Calculated properties

Calculations on Al$_2$NbTi (Fm$\bar{3}$m) (cell parameters taken from TiNbRu$_2$) with PBEsol yield a calculated electronic band gap of 0.00 eV.

Calculations on SnGe$_5$Si$_2$ (R3m) with HSE06 yield a calculated electronic band gap of 0.56 eV.